DFT results

compound	space group	case	functional	remark	net p spin on the atom (in its PAW sphere) [electrons]
quartz (SiO$_{2}$)	P3$_{2}$21, #154	interstitial copper atom adjacent to carbon incorporated on the oxygen sublattice, charge 0, spin 1/2, about C1 symmetry, nucleus: O with 2 Si at 1.61 to 1.63 Å, 3.71 Å from the atom with the most spin	HSE06	-	0.003
baddeleyite-type HfO$_{2}$	-	tungsten incorporated on the hafnium sublattice, charge -2, spin 1, about C1 symmetry, nucleus: O with 2 Hf at 2.01 to 2.04 Å and 1 W at 2.05 Å, 2.05 Å from the atom with the most spin	HSE06	this charge is never the stable one	0.040